Computed values

orthorhombic Hf0.5Zr0.5O2 thin film between (111)-oriented TiN electrodes, with 5.6 additional oxygen atoms per square nanometer, O atom (bonded to 3 Ti at 2.17 to 2.27 Å and 2 Zr at 2.18 to 2.43 Å; 3.3 Å from the defect's centre; 1.4 Å outside the electrode's outer plane that the polarization points away from) at Cl on O's site (1.6 Å into the orthorhombic Hf0.5Zr0.5O2 from the electrode's outer plane that the polarization points away from) in a stack | r²SCAN (remark: one small model of the interface; the oxide has a head-to-head domain wall) | Bader charge on O in the ground state: -1.41 e
Al2O3 (R-3c), corundum-type structure | r²SCAN | Bader charge of O (on the site beside 4 Al): -1.68 e | Bader charge of Al (on the site beside 6 O): 2.52 e
(110) surface of molybdenum with a 2×1 superstructure of oxygen in threefold hollows at half-monolayer coverage, surface O atom (bonded to 3 Mo, and to Ti of the adsorbate; 0.1 Å above the adsorbate-free surface's top heavy atom; one of 2 alike) beside the adsorbed product of the step Ti(NMe2)4 → Ti(NMe2)3* + NMe2*, θ = 0.89 nm⁻² | r²SCAN on r²SCAN+rVV10 geometries (remark: the product may have lower forms) | Bader charge on O in the ground state: -1.19 e | final-state partial charge on O from Bader analysis, including the charge of the core hole: -0.80 e | range of initial-state O 1s core-level shifts among like atoms (max − min): 0.25 eV
(0001) face of wurtzite-structure ZnO after hydroxylation, carrying 5.6 OH bridges per nm², surface O atom (bonded to H and Zn; accepting an H bond from O; 0.6 Å above the adsorbate-free surface's top heavy atom) beside intact adsorbed acetic acid, θ = 0.92 nm⁻² | r²SCAN on r²SCAN+rVV10 geometries (remark: the slab has an unscreened polarization field; at best metastable, as a reacted form is lower; a bond of the surface opens) | Bader charge on O in the ground state: -1.28 e | final-state partial charge on O from Bader analysis, including the charge of the core hole: -0.77 e